the process e⁻ + Bi(NH₂)₂ → Bi(NH₂)⁻ + NH₂ (DEA, gas phase) was studied in r2SCAN-D4//ωB97X-D3(BJ) (remark: not checked against measurements), where its thermodynamic energy threshold E_thr at 0 K equals 0.93 eV.